Calculated properties

transition-state theory with Eckart tunneling on CCSD(T)//ωB97X-D3(BJ) predicts that the gas-phase ligand exchange WH2F4 + SiH4 → WH3F3 + SiH3F (remark: not checked against measurements; a structure keeps a stray imaginary mode; its basis overbinds saddles with such heavy atoms, so the barrier is probably too low) has a log10(k_∞/cm³ molecule⁻¹ s⁻¹) at 100 °C of -15.3, a log10(k_∞/cm³ molecule⁻¹ s⁻¹) at 200 °C of -14.9, a log10(k_∞/cm³ molecule⁻¹ s⁻¹) at 300 °C of -14.6 and a log10(k_∞/cm³ molecule⁻¹ s⁻¹) at 400 °C of -14.3. r²SCAN predicts that an Al vacancy near the interface of pseudomorphic Al0.25Ga0.75N on GaN(0001) (6.1 Å into the Al0.25Ga0.75N from interface 2, the N face, (000-1), of GaN against Al0.25Ga0.75N, at a site bonded to 4 N) (remark: one site in one model; not converged with the cell's size; the same calculation in HSE06 missed its lab check) has an effective correlation energy U_eff at charge state -2 of 0.30 eV. optB88-vdW on rev-vdW-DF2 geometries gives an ordered monolayer of the carboxylic acid C12H24O2 (R-COOH → RCOO* + ½ H2, R = undecyl) on clean NiAl(110) surface (remark: this kind of calculation missed its lab check) a coverage Γ with the lowest energy per adsorbed molecule (3.46 or 4.33) of 4.33 molecules/nm². rev-vdW-DF2 predicts that the reaction HCOOH* → COOH* + H* on Ru(10-15) precovered with 1.8 acac per nm² (1.69 nm² cell, acac: acetylacetonate) (remark: not checked against measurements) has an energy change of the surface reaction, each species adsorbed on its own of -0.68 eV. r²SCAN predicts that W incorporated on the Ti sublattice where C54-type TiSi2(001) coherently joins O-terminated low-quartz SiO2(0001) (1 solute per 0.59 nm², 1:1 surface-cell coincidence, twist 0.1°, SiO2 strain -2.9% and -3.4%, axes set so that a < b < c) (remark: not checked against measurements; an idealized interface, with no sites tried inside the SiO2) has a minimum segregation energy over all sites, relative to a substitutional site in bulk TiSi2 (negative if bound) of 0.19 eV. DD-PBE0 on HSE06 geometries predicts that a Mg_Al-Hf_Al pair in corundum (Al2O3) (charge +1, spin 1/2, about C1 symmetry, nucleus: Mg with 6 O at 1.89 to 2.36 Å, part of the defect, 2.36 Å from the atom with the most spin) has a ²⁵Mg quadrupolar coupling constant C_Q of 11.0 MHz and a spin-up minus spin-down electron count in the atom's Voronoi cell of 0.005 electrons. HISS + one-dimensional multiphonon theory with HSE06 coupling gives a Ni_i center in monoclinic HfO2 (net spin moment: 0 μB for charge 0, 1 μB for charge -1) (remark: a lower electronic state was found; one charge is never the lowest (negative U); such values missed their lab check badly, and real capture can be far faster) a direct multiphonon-emission cross section for conduction-band electron capture at 300 K, q = 0 of 1.4e-15 cm². r²SCAN predicts that an O atom (of a hydroxyl; neighbours Ga at 1.93 Å (which has 4 O), In at 2.33 Å (6 O), In at 2.60 Å (6 O); H at 0.973 Å; 0.97 Å from the defect) at interstitial H (charge +1; as a hydroxyl; nearest metals Ga at 2.4 Å, Zn at 2.7 Å, In at 2.7 Å, Ga at 2.8 Å and In at 3.2 Å) in amorphous In-Ga-Zn oxide (In:Ga:Zn = 3:2:1) (remark: not checked against measurements; a learned potential made the glass; without the cell's charged background, about 0.2 eV higher per unit of positive charge; with the core hole its sign may differ) has an initial-state ΔBE(O 1s) vs. the O mean in the defect-free film of 1.47 eV and an initial-state contribution to the O 1s binding energy shift, referenced to the same atom with no defect present of 1.51 eV. transition-state theory on RPBE with r2SCAN+rVV10's prefactor gives an isolated Pd atom adsorbed at the B-type ledge of Zn(0001) (triangular microfacet geometry) (remark: the same calculation in r2SCAN+rVV10 missed its lab check on barriers; a lower route may have been missed; a lower site may have been missed; the adatom is metastable, as it's lower once it enters or rearranges the surface; the prefactor is assumed, and may be tenfold off) a step-down rate per path via exchange with a step-edge atom at 25 °C of 290000 s⁻¹, a step-down rate per path via exchange with a step-edge atom at 100 °C of 6.7e+06 s⁻¹, a step-down rate per path via exchange with a step-edge atom at 250 °C of 2.4e+08 s⁻¹ and a step-down rate per path via exchange with a step-edge atom at 400 °C of 1.7e+09 s⁻¹. r2SCAN+rVV10 on r2SCAN geometries predicts that cleavage through a sheet of Ir on Ti sites in the (100) plane of TiN in Fm-3m (2.79 Ir per nm² or 1 per 4 primitive cells of the plane, neutral cell, cut between atomic planes 2.12 Å apart, with Ti and N outermost on both sides) (remark: not checked against measurements) has a change in work of separation per Ir solute atom vs. the undoped crystal, without surface relaxation of -1.29 eV, a critical stress σ_c for rigid cleavage, estimated at the r²SCAN peak-stress opening of 31.0 GPa and a peak traction change Δσ_max/σ_max,0 relative to the pure crystal (estimated at the r²SCAN peak opening) of -8.7 %. HSE06 on r2SCAN geometries gives an In atom (bonded to 5 O and 1 H; to 6 O without the defect; 1.89 Å from the defect) at interstitial H (charge -1; as H on metal; nearest metals Zn at 1.7 Å, In at 1.9 Å, Zn at 2.5 Å, Ga at 2.9 Å and In at 3.2 Å) in a-In–Ga–Zn–O with cation ratio In:Ga:Zn = 5:1:3 (remark: such values missed their lab check, which had only other elements; a learned potential made the glass; usually not the lowest form at this charge) a ¹¹⁵In nuclear quadrupole coupling constant (C_Q) of -214 MHz. RPBE ΔSCF on r2SCAN+rVV10 geometries gives an N atom (bonded to 2 C and Hf) of intact adsorbed HfCp(NMe2)3 on clean Rh(111) (surface concentration Γ = 1.01 nm⁻²) (remark: not checked against measurements; partly dissociated, with a bond stretched by over 18%; the hole is probably overscreened in this small cell; a charge-transfer final state, so the main line may lie higher) a core-level N 1s binding-energy shift (relative to N bonded to 2 C and Hf in gaseous HfCp(NMe2)3, a mean over 3 such atoms, after adding the adsorbate-free surface's work function) of 0.24 eV. RPBE//r2SCAN+rVV10 gives the reaction Zr(NEtMe)4 → Zr(NEtMe)3* + NEtMe* (dissociative adsorption) on bare Si(100) in the buckled-dimer p(2×2) phase (simulation cell of area 1.18 nm²) (remark: r2SCAN+rVV10 missed its lab check on barriers; a higher saddle may lie on the way; crowded by its periodic images; the saddle covers only a later part of the step) a transition-state energy above the adsorbed reactants of 0.80 eV and a TS energy relative to isolated reactants of -0.24 eV. ωB97M-V//ωB97X-D3(BJ) predicts that the gas-phase ion-pair formation e⁻ + Co(vtms)(CO)(NO) → Co(vtms)(NO)⁻ + CO⁺ + e⁻ (vtms: vinyltrimethylsilane) (remark: not checked against measurements; spin-contaminated) has a thermochemical threshold at 0 K of 14.50 eV. r²SCAN predicts that interstitial Mo in a-SiCN:H with 21 at.% H (charge state q = 0, lowest-energy site per supercell, averaged over supercells) (remark: the glass is a bond-switching model; the guest binds to a flaw of the glass in some cells) has an electrons lost by Mo according to Bader charge analysis of 0.91 e and a total magnetic moment of 1 Bohr magnetons. HISS gives a normal Si-Si bond in the near-interface region of SiO2 on (001)-oriented Si (model 2) (1.9 Å into the Si from interface 1, total charge 0, reaction: Si-Si + NH3 → Si-NH2 + H-Si) (remark: one path at one site in one model; an end point may not be fully relaxed; more than one step, with one saddle converged; not checked against measurements) an energy of the transition state relative to the final state of 2.17 eV. rev-vdW-DF2 predicts that *SiF3I → *SiF2I + *F on Mo5Si3(110) (Si-terminated) (remark: the saddle is mainly another motion than the bond's breaking) has a stretched Si-F bond length in the TS geometry (bond breaking) of 1.63 Å, an absolute value of the transition-state imaginary frequency, frozen slab of 115 cm^-1, a q_ads(TS), net Bader charge of -0.40 e and a ZPE(TS) − ZPE(reactant state) of -0.03 eV. LC-ωPBE gives an O vacancy near the interface of amorphous Al2O3 on amorphous SiO2 (6.1 Å into the amorphous SiO2 from interface 1, total charge 0, reaction: among the atoms of Si-Si + a free H atom, a step that forms Si-H) (remark: one path at one site in one model; not checked against measurements) a ΔE = E_final − E_initial of -3.51 eV. r2SCAN + Kubo-Greenwood on PBEsol geometries gives a random distribution of interstitial oxygen in ZrSi2 in Cmcm, #63 (concentration of 5.9 per 100 host sites, no thermal vibrations, isotropic average) (remark: not checked against measurements) a residual (zero-temperature) resistivity of 102 uOhm cm and a specific residual resistivity of the defects ρ_0/c of 17 μΩ cm per % of sites. PBE0-D3(BJ)/SMD//B3LYP-D4 gives the Si–N scission reaction between F⁻ and a water-solvated silicon nitride cluster (SiF3-NHSi(OH)3) (3 extra explicit H2O, [etchant] = 1 M, associative pathway) (remark: this method missed its lab check) a relative Gibbs energy of the pre-reactive complex (25 °C, separated reactants as zero) of 4.8 kJ mol⁻¹, a Gibbs energy of activation Δ‡G for TS1 measured from the isolated reactants (formation of the Si-F bond, 25 °C) of 15.8 kJ mol⁻¹, a Gibbs energy change from the separated reactants to the first intermediate (adduct) at 25 °C of -33.1 kJ mol⁻¹, a Gibbs energy of the Si–O bond-forming transition state (TS2) at 25 °C measured from the reactants at infinite separation of 6.4 kJ mol⁻¹, a Gibbs energy ΔG of the 2nd intermediate (addition complex) relative to the infinitely separated reactants at 25 °C of 3.6 kJ mol⁻¹ and a free energy of the third transition state (2 hydrogen transfers) relative to the isolated reactants at 25 °C of 11.1 kJ mol⁻¹. r2SCAN on HSE06 geometries gives a complex of a vanadium substitutional on Si and a Mg substitutional on Si in 4H-SiC (4H polytype, charge 0, spin 1/2, on the hexagonal site of Si and the quasi-cubic site of Si, about C1 symmetry, nucleus: Si with 4 C at 1.85 to 1.89 Å, 1.85 Å from the atom with the most spin, the higher in isotropic coupling's size of 2 such) (remark: the isotropic part lacks core polarization) an isotropic ²⁹Si hyperfine parameter A_iso of 25.4 MHz and an A_dip(²⁹Si) (A∥ = A_iso + 2A_dip) of -1.71 MHz. HSE predicts that Zr on Ga's site next to a vacancy of Ga in β-Ga2O3 in C2/m (in its lowest form at each charge) (remark: not checked against measurements) has a relaxation volume of the defect with charge 0 of 4.9 Å^3. transition-state theory on HSE06-D3(BJ)//r2SCAN+rVV10 with a ωB97M-V cluster correction predicts that the etch step (*Ge)GeCl3 + HCl(g) → *GeH + GeCl4(g) (HCl breaking the last Ge-Ge back bond) on (111) surface of germanium with every outermost atom terminated by a single hydrogen atom (in-plane cell area of 1.25 nm²) (remark: r2SCAN+rVV10 missed its lab check on barriers) has a log10(r/s⁻¹) for barrier crossing per vacant site from the gas at 1 Torr and 25 °C of -36.2, a log10(r/s⁻¹) for barrier crossing per vacant site from the gas at 1 Torr and 250 °C of -19.5, a log10(r/s⁻¹) for barrier crossing per vacant site from the gas at 1 Torr and 600 °C of -10.5, a log base 10 of the per-second reaction rate constant of the adsorbed species at 25 °C of -30.8 and a log base 10 of the per-second reaction rate constant of the adsorbed species at 250 °C of -12.6. ωB97X-D3(BJ) predicts that gaseous NbO(OH)(OiPr)2⁻ (doublet, anion of: hydroxodiisopropoxooxoniobium) has a zero-point energy E_ZP of 5.745 eV.